Computed values

underdense amorphous InGaZnO4 of density 5.24 g/cm³, Zn atom (bonded to 4 O; 3.99 Å from the defect) at interstitial H (charge -1; as a hydroxyl; nearest metals Zn at 2.6 Å, In at 2.7 Å, In at 2.7 Å, Ga at 3.0 Å and Ga at 3.3 Å); LAK on r2SCAN geometries (remark: such values missed their lab check; a learned potential made the glass; metals trap two of the electrons, and in HSE06 such forms are almost never as stable as charge +1; includes a lasting rearrangement of the glass); ⁶⁷Zn quadrupole coupling C_Q (eQV_zz/h): -23.0 MHz